Calculated properties

crystal & symmetry & theory & bulk modulus B_0 [GPa] & observed \\
\hline
ScOF & Fddd & r2SCAN meta-GGA & 101 & - \\
potassium beryllium oxide K2BeO2 & No. 14 & r2SCAN meta-GGA & 40 & - \\
delafossite AgLuO2 & R-3m & r2SCAN meta-GGA & 123 & - \\
B-tantalum pentoxide & - & r2SCAN meta-GGA & 139 & - \\
CrB-type ZrAl & Cmcm & r2SCAN meta-GGA & 115 & - \\
La3CuHfS7 & P63 & r2SCAN meta-GGA & 38 & - \\
aluminum iridium oxide Al3IrO6 & No. 146 & r2SCAN meta-GGA & 253 & - \\
palladium actinium oxide PdAc2O4 & No. 139 & r2SCAN meta-GGA & 126 & - \\
potassium protactinium oxide KPaO3 & No. 221 & r2SCAN meta-GGA & 144 & - \\
lithium magnesium phosphate & No. 63 & r2SCAN meta-GGA & 118 & - \\
frankdicksonite (barium fluoride) & - & r2SCAN meta-GGA & 61 & bulk modulus 58.1 GPa (adiabatic) \\
Heusler Cu2ZrAl & No. 225 & r2SCAN meta-GGA & 141 & - \\
strontium tin oxide Sr3Sn2O7 & No. 139 & r2SCAN meta-GGA & 140 & - \\
lutetium indium sulfide LuInS3 & No. 36 & r2SCAN meta-GGA & 27 & - \\
zinc scandium aluminum oxide ZnSc2Al2O7 & No. 160 & r2SCAN meta-GGA & 200 & - \\
magnesium zirconium nitride MgZr2N3 & No. 71 & r2SCAN meta-GGA & 225 & - \\